First-principles data

Calculations on tetragonal Ba2Ga3Al4Ge [P-4m2] with r²SCAN+D3(BJ) yield an atomic volume of 22.3 Å³ per atom. With DFT-LDA, we obtain for AlGaGe2Se2 [P2/m] an atomic volume of 23.4 Å³ per atom. With GGA-PBEsol, we obtain for tetragonal V4GaPb [P4/mmm] an atomic volume of 14.9 Å³ per atom. With MACE-MPA-0 (machine-learned potential), we obtain for BaN3Cl [P21/m] an atomic volume of 20.4 Å³ per atom. With r²SCAN, we obtain for monoclinic Ba2Cu3AgO4 [C2/m] an atomic volume of 17.0 Å³ per atom. With SevenNet-0 (machine-learned potential), we obtain for CoPd4 [C2/m] an atomic volume of 14.8 Å³ per atom. Calculations on trigonal AlSCl [P3m1] with vdW-DF-C09 yield an atomic volume of 23.0 Å³ per atom. Calculations on triclinic AlGa3Te10 [P1] with HSE06+D3 yield an atomic volume of 32.7 Å³ per atom. Calculations on trigonal CrGa2S4 [P-3m1] with DFT-LDA (remark: doubtful) yield an atomic volume of 18.4 Å³ per atom. Calculations on BaCo2P4 [I4/mmm] with MACE-MPA-0 (machine-learned potential) yield an atomic volume of 17.5 Å³ per atom. Calculations on orthorhombic CuAgGa4As2Te4 [C222] with GGA-PBEsol (remark: doubtful: it relaxed to a cell whose proportions differ from the given one's by over 8%) yield an atomic volume of 26.5 Å³ per atom. With r²SCAN, we obtain for monoclinic NiCu2AgAl [Pm] an atomic volume of 13.2 Å³ per atom. Calculations on tetragonal Ca4InSb [P4/mmm] with PET-MAD-S 1.6 (machine-learned potential) yield an atomic volume of 35.8 Å³ per atom. Calculations on tetragonal LaRhNiAl2 [P4/nmm] with r²SCAN yield an atomic volume of 18.2 Å³ per atom. With r²SCAN, we obtain for RuIr5Ga4 [P4/mmm] an atomic volume of 13.9 Å³ per atom. With r²SCAN, we obtain for Sr2ScTiO6 [Fm-3m] an atomic volume of 12.8 Å³ per atom.